vertical heterostructure of one HfSe₂ monolayer on one polar α-In₂Se₃-type Al₂Se₃ monolayer, 1×1 on 1×1, polar layer lattice-matched by strain and polarized toward HfSe₂, contact on its tetrahedral side by optB86b-vdW (remark: not checked against measurements; rough, as the gap is nearly or fully closed) → electrostatic potential jump across the slab, top minus bottom vacuum 1.361 V
monolayer SnSe2 on a polar monolayer of α-In2Se3-type Al2Se3, 1×1 on 1×1 cells, the polar layer strained to fit, the polar layer's dipole towards SnSe2, which lies on its fourfold side by HSE06-D3(BJ) on r2SCAN+rVV10 geometries (remark: not checked against measurements) → electrostatic potential jump across the slab, top minus bottom vacuum 1.814 V